Computed values

Task: estimate the r2SCAN+rVV10 result for the reaction MoCl5 → MoCl4* + Cl* at a full inhibitor layer of butanethiol (bound by BuSH → C4H9S* + ½ H2; 5.9 per nm²) on bare Cu(100) (1.01 nm² cell) (remark: an unconfirmed saddle).
Answer: Bader charge of the reacting Cu atom at the transition state 0.20 e, Bader charge of the reacting Mo atom at the transition state 1.85 e and Bader charge of the reacting Cl atom at the transition state -0.70 e